Calculated properties

| formula | symmetry | case | functional | adsorption energy of H on an anion [eV] |
|---|---|---|---|---|
| tetragonal vanadia (V2O5) | P42/mbc | (111) face, on: anion | r2SCAN+U | -1.17 |
| tetragonal MoO5Rb3 (100) | I4/mcm | on: anion | r2SCAN+U | -2.72 |
| tetragonal Li2MgO8PbSn2 (100) | P43212 | on: anion | r2SCAN | -1.69 |
| Lu6FeV5O24 | I-4m2 | (100) surface, on: anion | r2SCAN+U | -2.19 |
| 2H-BaMnO3 | P63/mmc | (10-10) surface, on: anion | r2SCAN+U | -0.33 |
| monoclinic CrO6Y2 (001) | P21/m | - | r2SCAN | -0.55 |
| monoclinic CuNb5O20Sc4 (100) | P2/c | - | r2SCAN | -2.01 |
| hexagonal Ba2O13Sr3V3 (0001) | P63/m | on: anion | r2SCAN+U | -2.78 |
| triclinic Li2Mo2O10U (100) | P-1 | on: anion | r2SCAN | -0.21 |
| triclinic ordered Hf0.5Ti0.5O2 (001) | P-1 | - | r2SCAN | 0.58 |
| triclinic Ni4O27V9 (100) | P-1 | - | r2SCAN+U | -2.58 |
| cubic O4SiV2 (100) | Fd-3m | - | r2SCAN+U | -0.56 |
| triclinic O11Sc4V2 (02-1) | P-1 | on: anion | r2SCAN+U | -0.58 |
| monoclinic O6PrSbSr2 (10-1) | P21/c | - | r2SCAN | -0.45 |
| HfV2O7 | Pa-3 | (100) surface, on: anion | r2SCAN+U | -0.35 |
| orthorhombic O15SrV10 (001) | Cmce | - | r2SCAN+U | -0.43 |
| MoO3 | P212121 | (101) surface, on: anion | r2SCAN+U | -0.94 |
| triclinic O6Si2V (001) | P-1 | on: anion | r2SCAN+U | -0.34 |
| brownmillerite-type FeO5ScSr2 (010) | - | on: anion | r2SCAN+U | -1.78 |
| tetragonal MnO6Ti2 (110) | P42/mnm | on: anion, u: Mn 0 | r2SCAN+U with 0 eV on Mn | -2.61 |
| monoclinic La4O16SiV3 (101) | C2 | on: anion | r2SCAN+U | -2.93 |
| monoclinic Ba3IrO6 (011) | P21/c | on: anion | r2SCAN | -1.09 |
| ZnCo2O4 | Fd-3m | (100) surface, on: anion | r2SCAN+U | -2.08 |
| orthorhombic manganese(IV) oxide (MnO2) | Pbcn | (110) face, on: anion | r2SCAN+U | -1.77 |
| monoclinic Mg3Mo7O24 (001) | P21 | on: anion | r2SCAN+U | -2.34 |
| double perovskite BiNdO6Sr2 (001) | - | on: anion | r2SCAN | -1.57 |
| monoclinic Ca8O16PbSn3 (011) | P2/m | on: anion | r2SCAN | -0.91 |
| triclinic BBa6Mo5O23 (001) | P-1 | on: anion | r2SCAN+U | -2.21 |
| Sr4Ni3O10 | P21/c | (100) surface, on: anion | r2SCAN | -1.53 |
| TiO2 | C2/m | (110) surface, on: anion | r2SCAN+U | 0.05 |
| triclinic MnNb6O24Sc5 (010) | P-1 | on: anion | r2SCAN | -0.99 |
| monoclinic BiO6ScSr2 (001) | P21/c | on: anion | r2SCAN | -1.69 |